compound; space group; functional; percentage of n-type resistivity due to acoustic-phonon scattering, rounded to the nearest 5% [%]; momentum relaxation time τ_m of electrons [fs]; mobility of electrons along the most favourable axis, calculated with full matrix elements [cm²/(V s)]; thermopower magnitude at an electron density of 10¹⁸ cm⁻³ from the same model [μV K⁻¹]; HSE06 electron DOS effective mass [mₑ]; basal-plane electron mobility (tetragonal, trigonal or hexagonal crystal) [cm²/(V s)]
In2AlP3; I-4m2; PBEsol, with HSE06's band energies; 0.00; 170; 2200; 200; 0.14; 2200